ZrCu$_3$NaSe$_2$S$_2$ in Cmm2 was studied in DFT (r2SCAN), where its E$_{form}$ equals -0.87 eV atom⁻¹.